DFT results

cubic Laves phase Al₂Ca, orientation-averaged, single crystal, diffuse surface scattering (p = 0); PBEsol + a Boltzmann size-effect model (remark: not checked against measurements; its bulk resistivity comes from a calculation that missed its lab check); 295 K resistivity of a square nanowire, 5 nm × 5 nm cross-section 32.2 μΩ·cm; 295 K resistivity of a square nanowire, 10 nm × 10 nm cross-section 21.0 μΩ·cm; 295 K resistivity of a square nanowire, 20 nm × 20 nm cross-section 15.3 μΩ·cm; 295 K resistivity of a square nanowire, 50 nm × 50 nm cross-section 12.1 μΩ·cm
amorphous SiO₂ network, one NO molecule, one amorphous cell, at its Si9O9 ring bottleneck, nearest atom 2.7 Å from the center in the gas-free matrix, minimum penetrant–matrix distance N–O 2.57 Å; rev-vdW-DF2 on r²SCAN+rVV10 geometries (remark: not checked against measurements; a learned potential made the glass; the search can miss sites where the gas takes an electron or reacts); bottleneck energy of the easiest permeation path through the glass, relative to the permeant in vacuum -0.01 eV; activation energy for diffusion, from the most stable site to the top of the easiest path through the glass 0.25 eV
Si-terminated MoSi₂(101̄1) slab (hexagonal bulk structure) with CH₃I adsorbed; optB88-vdW//rev-vdW-DF2 (remark: the same calculation in rev-vdW-DF2 missed its lab check on binding energies); Gibbs free energy change on adsorption (harmonic) at 200 °C and 10 Pa 0.54 eV; Gibbs free energy change on adsorption (harmonic) at 300 °C and 10 Pa 0.76 eV; Gibbs free energy change on adsorption (harmonic) at 400 °C and 10 Pa 0.97 eV
amorphous InGaZnO_x (In/Ga/Zn molar ratio 1/3/2), O atom (bonded to 1 In, 1 Ga and 1 Zn at 1.83 to 2.07 Å), defect-free quenched configuration #5; LAK on r²SCAN geometries (remark: such values missed their lab check; a learned potential made the glass); C_Q(¹⁷O) 4.90 MHz
loss of O⁻ from gaseous MoO₂(NH₂)₂⁻ to give MoO(NH₂)₂; ωB97M-V//ωB97X-D3(BJ) (remark: not checked against measurements; a ground state's spin is unsure); ΔE of dissociation at 0 K 6.16 eV
bare Ru(0001), C atom (in C6H5S; bonded to 2 C and S, and to Ru of the surface) of reacted PhSH (split into C6H5S (on Ru) and H (on Ru)), coverage 0.99 per nm²; PBEsol ΔSCF on r²SCAN+rVV10 geometries (remark: its lab check passed, but had no case like this; other products may be lower); binding energy E_b of the carbon 1s level with respect to the Fermi energy after calibration to one experimental line 284.80 eV
amorphous HfO2 on amorphous Al2O3, O atom (bonded to 1 Al at 1.75 Å and 2 Hf at 2.01 to 2.56 Å; 3.1 Å from the defect's centre; 1.3 Å into the amorphous Al2O3 from the interface) at an O vacancy (charge 0; 0.5 Å into the amorphous Al2O3 from the interface) in a stack; HSE06 ΔSCF (remark: atoms' shifts narrowly missed their lab check; one small model of the interface; the band offset between the layers probably has the wrong sign); oxygen 1s binding energy minus its average over the interior of the amorphous HfO₂ lacking the defect 0.07 eV
zinc-blende GaAs, vanadium substituting for Ga, net magnetization 2 μB (q = 0), 3 μB (q = -1); HSE06 (remark: such values missed their lab check); photoluminescence linewidth at 0 K for recombination of a valence-band hole with the defect in charge state -1 0.12 eV
Mo (Im3̄m), substitutional Al on the Mo site at the 1/2⟨111⟩ screw dislocation, slip vector 1/2⟨111⟩, line sense along ⟨111⟩, one defect per 8.1 Å of dislocation length; RPBE on PBEsol geometries (remark: the same calculation in r2SCAN missed its lab check in other metals); binding energy to the dislocation (positive = attractive) 0.36 eV
gas-phase reaction between MoOCl₃ and SiH₄ yielding the addition product Mo(SiH₃)(OH)Cl₃; PBE0-D3(BJ)//ωB97X-D3(BJ) (remark: not checked against measurements); heat of reaction ΔH at 298 K 40.6 kJ/mol
wurtzite-structure (B4) CoO(0001) with 5.7 bridging OH per nm², standing in for the native oxide of cobalt, inhibitor layer of butanethiol (bound by BuSH + OH* → C4H9S* + H2O), slab cell with a surface area of 1.40 nm²; r²SCAN+rVV10 (remark: this method missed its lab check on layers' densities and losses); saturation coverage, until sites run out or further molecules gain over 1.0 eV less than the first 5.7 molecules per nm²
ScGe2 (Cmcm); RPBE + Boltzmann transport (remark: the same calculation in r2SCAN missed its lab check); phonon-limited electrical resistivity along a at 295 K 21.0 μΩ·cm; ρ_b(295 K), phonon-limited 29.3 μΩ·cm; electrical resistivity due to phonon scattering at 295 K, current along c 14.1 μΩ·cm; orientationally averaged phonon-limited resistivity at 295 K 19.6 μΩ·cm
gas-phase dissociative electron attachment e⁻ + iPrNH2 → CH3CH(CH2)NH2⁻ + H, parent molecule: isopropylamine; CCSD(T)//ωB97X-D3(BJ) (remark: not checked against measurements); thermochemical onset at 0 K 4.01 eV
Ru(EtCp)2 adsorbed on amorphous InGaZnO4 with 6.9 OH per nm², coverage 0.86 per nm², intact; rev-vdW-DF2//r²SCAN+rVV10 (remark: not checked against measurements; one small patch, and a learned potential made the glass; the surface is metastable, as it has a lower form); E_ad (negative values indicate attraction to the surface) -1.08 eV
monoclinic ZrO₂, Te substituting for O, on O bonded to 3 Zr at 2.09 Å on average, magnetization 0 μB per cell at charge +8 and 1 μB per cell at charge +7; DD-r²SCAN (remark: it has rearranged away from the named sites; one charge is never the lowest (negative U); an unsure charge correction; such values missed their lab check); vertical emission energy for radiative capture of an electron by the defect in charge state +8 1.48 eV
anatase TiO₂:Zr (1 Zr_Ti per 16 f.u.), stress-free, space group P-4m2, the ideal anatase cell's axes a ≤ b, single domain at 0 K and fixed strain; LDA (remark: the same calculation in r2SCAN+rVV10 missed its lab check); average total (electronic + ionic) dielectric constant 46.7; ε_s along a 56.8; b-axis static dielectric constant 56.8; static dielectric tensor component ε_cc 26.3
dissociative electron attachment to gas-phase BCl₂Br yielding BCl₂⁻ + Br; CCSD(T)//ωB97X-D3(BJ) (remark: not checked against measurements); thermochemical onset at 0 K 2.80 eV
bare Rh(111), C atom (bonded to 3 F and C; C-F 1.34 to 1.35 Å, C-C 1.52 Å) of intact adsorbed hexafluoroacetylacetone (enol), coverage 1.01 per nm²; r²SCAN ΔSCF on r²SCAN+rVV10 geometries (remark: its lab check passed, but had no case like this); binding energy E_b of the carbon 1s level with respect to the Fermi energy after calibration to one experimental line 291.09 eV
the reaction CH3C(CH2)OH* → CH3C(CH)OH* + H* on Ir(211); r²SCAN+rVV10//rev-vdW-DF2 (remark: not checked against measurements); reaction energy relative to isolated adsorbed species, without coadsorbate interactions -0.39 eV
ZrCl₄ adsorbed on the clean GaN(101̄0) surface, non-dissociative adsorption, θ = 1.01 nm⁻²; r²SCAN+rVV10; shortest Cl(adsorbate)-Ga(surface) bond length 2.33 Å; shortest Zr(adsorbate)-N(surface) bond length 2.10 Å; maximum change in Zr–Cl bond length upon adsorption 0.358 Å
amorphous In-Ga-Zn oxide (In:Ga:Zn = 3:1:1), Zn atom (neighbours O at 1.90, 1.97, 2.00, 2.17 and 2.40 Å; nearest metal Zn at 2.92 Å), defect-free, quenched sample 4; r2SCAN (remark: not checked against measurements; a learned potential made the glass); Zn 1s binding energy shift in the initial-state approximation, relative to the Zn mean in the pristine film -0.32 eV
Fd-3m Ge_(1−x)Sb_x with x = 1.56% (6.8×10²⁰ substitutional Sb atoms per cm³), neutral dopants arranged periodically, fixed undoped r2SCAN cell, without spin-orbit interaction, E_c evaluated at L; LAK on r²SCAN geometries (remark: the same calculation in HSE06 missed its lab check; the sampled k-points may miss some valleys); increase in the optical gap ΔE_g,opt (undoped host, equal electron density in jellium) 0.363 eV; electron optical effective mass (undoped host, same electron concentration, jellium background) 0.180 m0; bare plasma energy of the jellium-doped host at the same electron density 2.29 eV
(0001) face of SiC (4H polytype) bearing one OH per uppermost Si atom, Mo atom (in ClMoO2; bonded to 2 O and Cl, and to 3 O of the surface) of the adsorbed product of the step O-H* + MoO2Cl2 → O-MoO2Cl* + HCl, 1.02 nm⁻² coverage; r²SCAN on r²SCAN+rVV10 geometries (remark: an idealized termination; the product may have lower forms); ground-state QTAIM charge of Mo 2.62 e
gaseous InMe3(NH3), name: amminetrimethylindium; B2GP-PLYP-D3(BJ)//ωB97X-D3(BJ) (remark: not checked against measurements; the ion is at best metastable); VDE (anion optimizes to a loose complex of fragments) 1.12 eV